{"formula": "Pt₂SnS₄Se₂", "sg": "P3m1, trigonal", "case": "+1.5% biaxial strain in the (0001) plane", "xc": "r2SCANh", "theoretical band gap [eV]": 1.1}
{"formula": "ZnZr₄Hf", "sg": "P4/mmm, tetragonal", "xc": "PET-OMat-S (machine-learned potential)", "energy of formation [eV per atom]": -0.1}
{"formula": "C28H16N2", "sg": "C2/c", "xc": "non-SCC DFTB+LJ (tight binding)", "theoretical smallest direct gap [eV]": 1.840}
{"formula": "AgCa₄O₅", "sg": "I4/m, tetragonal", "xc": "PBEsol+D3", "theoretical band gap [eV]": 0.0}